Computed values

We ran PBEsol on hafnium at the titanium position (Hf_Ti) (8-fold site) in Ti₅Ge₃ (P6₃/mcm, no. 193) (1 out of 20) and found that its electronic DOS in a window of about ±0.4 eV centered on the Fermi energy is 0.730 states/eV per atom.